Computed values

DFT-HSE06 run on Rb6Cr2Se7 in C2 finished: computed least direct gap = 1.28 eV, computed band gap with spin-orbit coupling = 1.22 eV
DFT-HSE06 run on rhombohedral MgHgO2 in #166 finished: computed least direct gap = 3.68 eV, computed band gap with spin-orbit coupling = 3.10 eV